With r2SCAN, we obtain for Cl bound to the Ir vacancy in intermetallic IrAl (Pm-3m) (chlorine with 8 Al and 1 Ir in its coordination shell) (remark: the real crystal is probably full of vacancies, unlike this ideal one) a lowest of the three local vibrational mode energies of Cl (host atoms fixed) of 22 meV, an intermediate ħω of the three localized Cl modes in a rigid host lattice of 22 meV and a highest vibrational mode energy ħω of Cl (host atoms fixed) of 28 meV.